Simulation summary

An O atom (bonded to 3 Ga; to 3 Ga and 1 Zn without the defect; 3.64 Å from the defect) at an O vacancy holding two H (charge 0; as two H on metals; the missing O was bonded to 2 Ga and 1 Zn; nearest metals Zn at 1.8 Å, Ga at 2.0 Å, Ga at 2.2 Å, In at 3.6 Å and Zn at 3.7 Å) in a-InGaZnO<sub>4</sub> (cooling rate 270 K/ps) was studied in HSE06 on r2SCAN geometries (remark: such values missed their lab check; a learned potential made the glass; includes a lasting rearrangement of the glass), where its quadrupole coupling C_Q of ¹⁷O equals -5.10 MHz.
Within DFT (PBEsol), the band of the bend of CH bonded to two C and Hf (mixed with the Si-O stretch of OH bonded to Si; the 5th highest in wavenumber of 6 such; 2 modes per cell) at the reacting site after the step O-H* + HfCp(NMe2)3 → O-Hf(C5H5)(NMe2)2* + HNMe2 on α-cristobalite SiO<sub>2</sub>(101) with a single-silanol density of 4.9 nm⁻² (slab model with a cell area of 1.6 nm²) (remark: not checked against measurements; the product may have lower forms; rough, from few k-points) is found to have an infrared intensity (per cell, summed over both in-plane directions) of 74 km/mol.